Calculated properties

When Hf0.6Al0.16Zr0.16Ta0.08O1.96 glass is calculated with r2SCAN (remark: a learned potential made the glass), the dielectric constant κ (static) is 18.8.